Calculated properties

With r2SCAN, we obtain for Bi at the Σ5 (001) twist grain boundary in fcc Cu (substituting on the most compressed Cu site, one solute atom per 0.64 nm²) (remark: this method missed its lab check) an impurity segregation energy with respect to the substitutional position in bulk Cu (negative = attractive) of -1.05 eV.